Simulation summary

| Crystal | Space group | System | Theory | Result |
|---|---|---|---|---|
| Al3As2Sb | Pm, monoclinic | - | AM05 | directional harmonic mean hole mass ⟨1/mh*⟩⁻¹ 0.213 mₑ |
| ZrTaN2 | P-6m2 | at 2 GPa | PBEsol | near-Fermi-level density of states (DOS, window half-width ≈ 0.2 eV) 0.357 states/eV per atom; avg. Fermi velocity vF 4.588 10⁵ m/s |